First-principles data

| crystal | symmetry | functional | remark | E<sub>f</sub> [eV atom⁻¹] |
|---|---|---|---|---|
| HfSiC2 | P63mc | PET-OMAD-S (machine-learned potential) | - | -0.03 |
| tetragonal Na<sub>2</sub>FeCoAs<sub>2</sub> | P-4m2, No. 115 | DFT (PBE) | - | -0.33 |
| Al5As2Sb3 | I-4m2 | WC | doubtful: it includes the strain energy of another functional's geometry | -0.24 |
| tetragonal SnSi<sub>3</sub>Ge<sub>4</sub> | I-42m, No. 121 | DFT-LDA | doubtful: it includes the strain energy of another functional's geometry | 0.08 |
| IrCoNi2Si4 | Pm | PET-OMat-S (machine-learned potential) | - | -0.54 |
| trigonal W<sub>3</sub>Nb<sub>3</sub>Al<sub>2</sub>C<sub>4</sub> | P3m1, No. 156 | DFT (PBEsol) | - | -0.30 |
| cubic ScAg<sub>2</sub>Mg | Fm-3m, No. 225 | PET-MAD-S 1.6 (machine-learned potential) | - | -0.26 |
| orthorhombic CrCoBr<sub>4</sub> | Cmmm, No. 65 | DFT (PBEsol) | - | -0.56 |
| monoclinic In<sub>4</sub>PAsSb<sub>2</sub> | Pm, No. 6 | PET-OMat-S (machine-learned potential) | - | -0.15 |
| orthorhombic W<sub>2</sub>GeSiO<sub>8</sub> | Cmm2, No. 35 | DFT (PBE) | doubtful: this method may have relaxed the cell to another structure than the given one | -1.86 |
| triclinic ZnGe<sub>2</sub>O<sub>5</sub> | P-1, No. 2 | SevenNet-0 (machine-learned potential) | - | -1.59 |
| PdFeCo3Ni3 | P4mm | DFT (PBE) | - | 0.01 |
| monoclinic W<sub>3</sub>SnSe<sub>3</sub>Te<sub>5</sub> | Pm, No. 6 | DFT-LDA | doubtful: it includes the strain energy of another functional's geometry | -0.06 |
| Mg5Zn2O7 | C2/m | DFT (PBEsol) | - | -2.37 |
| monoclinic Mg<sub>4</sub>As<sub>2</sub>BrCl | P2/m, No. 10 | r2SCAN meta-GGA | doubtful: it includes the strain energy of another functional's geometry | -1.11 |
| Al3P2N | Cmc21 | PET-OMAD-S (machine-learned potential) | - | -0.78 |
| SnWS3Se | P3m1 | MACE-MPA-0 (machine-learned potential) | doubtful: it includes the strain energy of another functional's geometry | -0.30 |
| Si3CO8 | P1 | MACE-MPA-0 (machine-learned potential) | - | -2.42 |
| LaScAl2O6 | P-3m1 | DFT (PBEsol) | doubtful: it includes the strain energy of another functional's geometry | -3.13 |
| monoclinic V<sub>2</sub>NPO | P2/m, No. 10 | DFT (PBEsol) | - | -1.06 |
| SrZrC4 | C2/m | SevenNet-0 (machine-learned potential) | - | -0.05 |
| orthorhombic AuGaSTe | Aem2, No. 39 | DFT (PBEsol) | - | -0.22 |
| monoclinic Ga<sub>7</sub>P<sub>4</sub>As<sub>3</sub> | Cm, No. 8 | DFT (PBEsol) | - | -0.36 |
| monoclinic Hf<sub>2</sub>Sn<sub>2</sub>S<sub>5</sub>Se<sub>3</sub> | Pm, No. 6 | rev-vdW-DF2 | - | -0.96 |